Calculated properties

Task: estimate the rev-vdW-DF2 result for C6H6 adsorbed on Mo(110) precovered with 8.0 O per nm² (1.12 nm² cell) (remark: the layer rearranges into a higher form than its reference, and a lower one may exist).
Answer: shortest C-Mo distance (adsorbate C, surface Mo) 2.23 Å and longest C-C bond length in the adsorbate 1.47 Å